First-principles data

a-La2O3-coated a-HfO2, O atom (bonded to 4 La at 2.37 to 2.52 Å; 2.7 Å from the defect's centre; 3.1 Å into the amorphous La2O3 from the interface) at an O vacancy (charge +1; spin moment 1 μB; 3.5 Å into the amorphous La2O3 from the interface) in a stack | PBEsol ΔSCF on HSE06 geometries (remark: atoms' shifts narrowly missed their lab check; one small model of the interface) | initial-state part of the O 1s shift (relative to the mean line inside the amorphous La2O3 without the defect) 0.30 eV | final-state (screening) part of the O 1s shift (relative to the mean line inside the amorphous La2O3 without the defect) -0.06 eV
GaN, Mg–Cd defect pair (Mg_Ga–Cd_Ga), in its lowest form at each charge | r²SCAN (remark: not checked against measurements) | relaxation volume (charge 0) 11.0 Å³ | slope of the formation energy with tensile biaxial strain in the (001) plane (charge 0) -250 meV/% | slope of the formation energy with tensile strain under uniaxial stress along [100] (charge 0, minimum over orientations) -117 meV/% | slope of the formation energy with tensile strain under uniaxial stress along [100] (charge 0, maximum over orientations) -68 meV/%
the second transition state in the aqueous cleavage of the Si-Si bond of SiF-Si at a corner of a ten-atom cage cut from silicon and capped with H, as on a (111) face (a cluster model of silicon) by OH⁻ with N(CH3)4⁺, 3 further explicit waters, etchant at 1 mol/L, its parts already together, associative path; at this point: Si-Si breaks and H transfer | ωB97M-V/SMD//B3LYP-D4 | intrinsic atomic orbital charge on the central Si 1.12 e | intrinsic atomic orbital charge on the leaving Si -0.15 e
reaction LaCl3(CO)(g) + e⁻ → LaCl2(CO)⁺(g) + Cl⁻(g) + e⁻ | B2GP-PLYP-D3(BJ)//ωB97X-D3(BJ) (remark: not checked against measurements) | thermochemical threshold energy at 0 K 7.64 eV